Computed values

bare (111)-oriented rhodium surface, ordered monolayer of the phosphonic acid C10H6F17O3P (R-PO(OH)2 → RPO3H* + ½ H2, R = 1H,1H,2H,2H-perfluorodecyl) by r2SCAN+rVV10 on rev-vdW-DF2 geometries (remark: this kind of calculation missed its lab check) => surface coverage that minimizes the energy per molecule (out of 2.3, 2.68 and 3.22) 3.22 molecules/nm²